Simulation summary

compound & symmetry & method & remark & InAl$_3$SbAs$_3$–InGa$_3$SbAs$_3$ mixing energy (Pmm2 endmembers as reference) [meV/atom] \\
\hline
AlAs$_3$Ga$_2$InSb & Pmm2 & LDA & doubtful: it includes the strain energy of another functional's geometry & 9.483 \\